DFT results

Calculations on a PKA on the As sublattice of GaAs (F-43m, No. 216) (PKA coordinated by 4 Ga, 144-atom supercell, 0 K, recoil direction [0.32 -0.48 1], 26° from the direction to a bonded neighbor, impact parameter 1.1 Å with the Ga atom 2.2 Å ahead, single trajectory, PKA energy 17.2 eV) with HSE06 on r²SCAN geometries (remark: not checked against measurements) yield a stored defect energy after relaxation of 5.51 eV.

Calculations on a recoiling Si atom in SiC (P63mc) (4H polytype, on one of the polytype's inequivalent sites, bonded to 4 C, 192-atom cell at 0 K, kicked about 3° off the line of one of its bonds, towards that neighbour, 3° from pointing at a bonded neighbour, 109° from the c axis, on a line that passes 0.1 Å from the C atom 1.9 Å ahead, one trajectory after a recoil of 22.6 eV) with RPBE on r²SCAN geometries (remark: not checked against measurements) yield a stored defect energy after relaxation of 6.06 eV.